Simulation summary

* hexagonal vanadium(II) selenide (P6$_{3}$/mmc): r²SCAN, quasi-harmonic to first order r²SCAN orientation-averaged coefficient of linear thermal expansion at 300 K 11.0 10⁻⁶/K, mean α$_{L}$ (r²SCAN, 300–1000 K) 11.6 10⁻⁶/K, mode-averaged Grüneisen parameter at 300 K calculated with the r²SCAN functional 1.30, constant-volume thermal pressure coefficient at 300 K from the r2SCAN functional 2.72 MPa/K
* Y4Al2O9 (P21/c), temperature: 300: Boltzmann equation in PET-MAD, on a structure that the potential relaxed and DFT didn't average κ$_{L}$ at 300 K (MLIP, BTE) 3.39 W/(m·K), largest eigenvalue of the κ$_{l}$ tensor at 300 K (MLIP + BTE) 4.12 W/(m·K), lattice thermal conductivity along the least conductive direction at 300 K (BTE, machine-learned potential) 2.78 W/(m·K), κ$_{L}$,max/κ$_{L}$,min at 300 K (MLIP, BTE) 1.48, mean lattice contribution to the thermal conductivity at 300 K with all elements monoisotopic (Boltzmann equation, machine-learnt potential) 3.39 W/(m·K), mean relative phonon linewidth at 300 K (BTE, machine-learning potential) 2.54 %
* trigonal Al$_{4}$O$_{9}$V$_{2}$ (P$\bar{3}$c1): HSE06, on the structure from r²SCAN+U ε$_{∞}$ 3.73
* rhombohedral Ba$_{2}$Cd$_{17}$ (R$\bar{3}$m): r²SCAN crystal density 7.91 g/cm³, decomposition energy ΔE$_{d}$ (compound minus competing phases) 13 meV atom⁻¹, cohesion energy 1.39 eV/atom, DOS at E$_{F}$ 0.38 per eV per atom
* CsCl-type MnHg (Pm-3m): revTPSS net magnetic moment μ 0.00 μB per atom
* monoclinic tricalcium divanadate (C2/m): r²SCAN+rVV10 V/N 12.7 Å3/atom
* orthorhombic B$_{2}$TiV (Amm2): r²SCAN V/N 9.7 Å3/atom
* tetragonal Be$_{2}$CaN$_{2}$ (I4/mcm): r²SCAN V$_{zz}$(N) 2.52 10²¹ V/m², N quadrupolar asymmetry parameter η$_{Q}$ 0.12, ¹⁴N nuclear quadrupole coupling constant 1.247 MHz
* cubic Al$_{2}$BIr$_{6}$ (Fm$\bar{3}$m): r²SCAN, with independent particles extinction coefficient k of the film at 365 nm 2.95, film RI at 365 nm 2.40
* tetragonal AgAsIn$_{2}$Te$_{2}$ (I$\bar{4}$m2), temperature: 300: Boltzmann equation in the hybrid HSE06 HSE06-BTE ⟨κ$_{l}$⟩ at 300 K 2.69 W/(m·K), LTC in the most thermally resistive direction at 300 K from the phonon Boltzmann equation at the HSE06 level 1.72 W/(m·K), max-to-min anisotropy ratio of the phonon thermal conductivity at 300 K from HSE06 BTE calculations 1.84, average phonon linewidth-to-frequency ratio at 300 K from the Boltzmann transport equation with HSE06 2.80 %, κ$_{C}$/(κ$_{P}$ + κ$_{C}$) at 300 K (phonon BTE, HSE06) 3.00 %
* LiCa3In (Cmcm): r²SCAN bulk modulus B$_{0}$ 25 GPa
* KBrO3 (R3m): r²SCAN formation enthalpy -0.67 eV/atom [observed: formation enthalpy = -360.2 kJ/mol, or -0.7466 eV/atom (298 K)]
* hexagonal La2O3 (P-3m1), temperature: 300: Boltzmann equation in the hybrid HSE06 HSE06-BTE ⟨κ$_{l}$⟩ at 300 K 3.26 W/(m·K), HSE06 lattice thermal conductivity along the least conductive direction at 300 K 3.09 W/(m·K), max-to-min anisotropy ratio of the phonon thermal conductivity at 300 K from HSE06 BTE calculations 1.08, average phonon linewidth-to-frequency ratio at 300 K from the Boltzmann transport equation with HSE06 4.72 %, κ$_{C}$/(κ$_{P}$ + κ$_{C}$) at 300 K (phonon BTE, HSE06) 9.28 %
* trigonal GaGeO$_{3}$ (P$\bar{3}$1m): HSE06 maximum directional lattice thermal conductivity κ$_{lat}$ at T = 300 K (BTE with HSE06 force constants) 28.73 W/(m·K)
* hexagonal Ba$_{3}$Fe$_{2}$O$_{9}$W (P6$_{3}$/mmc), double counting: following, bands: pbesol, kelvin: 600, wavelength: 633: PBEsol+DMFT at 600 K with no U on the anions paramagnetic band gap in the DMFT optical calculation 1.9 eV, DMFT reflectance at 633 nm 17 %, optical absorption coefficient α at λ = 633 nm (DMFT) 0.8 per μm, photon energy at which an insulator's DMFT absorption coefficient reaches 5 μm⁻¹ 3.6 eV, solar-weighted absorptance of the 200-nm-thick insulator film from dynamical mean-field theory 11 %
* rhombohedral silver tin diselenide (R$\bar{3}$m): Eliashberg theory (on r²SCAN's linear response, with PBEsol's spin-orbit correction) electron–phonon coupling constant times mean square phonon energy (r2SCAN, including any spin–orbit correction) 73 meV², logarithmically averaged phonon energy ħω_log 10.2 meV
* tetragonal Pd$_{4}$Pt$_{4}$Sn (I4/mmm): r²SCAN+rVV10 net magnetic moment μ 0.00 μB per atom
* orthorhombic B$_{3}$TiV(101) surface (Cmcm): r²SCAN specific surface energy 3.39 J/m²
* tetragonal CuNi$_{9}$Ta$_{2}$ (P4/mmm): r²SCAN, from the optical spectrum plasma frequency of the Drude term 2.54 eV
* monoclinic ordered Sc$_{0.25}$Al$_{0.75}$N (Cm): a fit to the RPA's screening (on r²SCAN's bands) range-separation parameter μ 1.38 Å⁻¹
* tetragonal Mg$_{30}$NbO$_{32}$V (P4/mmm): r²SCAN+U crystal density 3.80 g/cm³, decomposition energy ΔE$_{d}$ (compound minus competing phases) 50 meV atom⁻¹
* MgCdSn2P4 (I-4): r²SCAN+rVV10 formation enthalpy -0.28 eV/atom
* hexagonal MgNa$_{6}$O$_{4}$ (P6$_{3}$mc): HSE06 theoretical energy gap 3.80 eV
* Ni3Si (Pm-3m): r²SCAN+rVV10, from the optical spectrum plasma frequency of the Drude term 2.00 eV
* tetragonal Nb$_{3}$P$_{2}$ (P4/m): r²SCAN+rVV10 ω$_{p}$,a 2.94 eV, b-axis plasma energy ħω_p 2.94 eV, plasma frequency along the c axis 2.52 eV, maximum directional plasma frequency ω$_{p}$,max 2.94 eV
* trigonal Al$_{4}$CN$_{3}$Ti$_{8}$ (P$\bar{3}$m1): r²SCAN, for the best-conducting or the mean polarisation (remark: above a zero of ε1 at 0.94 eV that is too damped to count) first plasmon energy E$_{p}$ (best-conducting or mean polarisation) 16.10 eV
* orthorhombic FeO$_{7}$Sr$_{3}$Ti (Aea2), temperature: 300: Boltzmann equation in r²SCAN+U (remark: without scattering by spins) average lattice thermal conductivity at 300 K (r2SCAN+U) 4.50 W/(m·K), κ$_{lat}$ along the lowest-conductivity axis (T = 300 K, BTE, r²SCAN+U) 3.20 W/(m·K), κ$_{lat}$ anisotropy ratio (max/min) at 300 K from BTE calculations using r2SCAN with a Hubbard U correction 1.63
* tetragonal ordered Mg$_{0.2}$Zn$_{0.8}$Te (I$\bar{4}$), temperature: 300, mass of: Mg, mass: 65.4: Boltzmann equation in the hybrid HSE06, with Mg's mass set to 65.4 orientationally averaged κ$_{ph}$ at T = 300 K from the BTE with HSE06 force constants and an artificial mass for one element 12.72 W/(m·K), lattice thermal conductivity along the most conductive direction at 300 K from the Boltzmann transport equation (HSE06, atomic mass of one element changed) 12.86 W/(m·K), lattice thermal conductivity along the least conductive direction at 300 K (BTE, HSE06, atomic mass of one element changed) 12.44 W/(m·K), lattice thermal conductivity anisotropy ratio κ$_{max}$/κ$_{min}$ at 300 K (BTE, HSE06, one element's mass changed) 1.03, average isotopically pure lattice thermal conductivity at 300 K (BTE, HSE06, atomic mass of one element changed) 13.03 W/(m·K), phonon ⟨Γ/ω⟩ at 300 K (HSE06, BTE, modified mass for one element) 1.03 %
* Cu1 Er3 Ge1 S7 (No. 173): HSE06 (remark: 4f levels left out) theoretical energy gap 2.79 eV
* cubic Al$_{2}$CuTc (Fm$\bar{3}$m): r²SCAN logarithmic average phonon frequency ω$_{log}$ in r2SCAN 17.2 meV, clean-limit London penetration depth (r2SCAN) 45 nm, coherence length ξ of the defect-free superconductor calculated with the r2SCAN functional 2552 nm, twice the first moment of the Eliashberg function α²F(ω) in r2SCAN 197 meV²
* Ti2ON2 (P1): r²SCAN+rVV10 bulk modulus B$_{0}$ 237 GPa
* rhombohedral AsIn$_{3}$S$_{3}$ (R3m): r²SCAN+rVV10 bulk modulus B$_{0}$ 22 GPa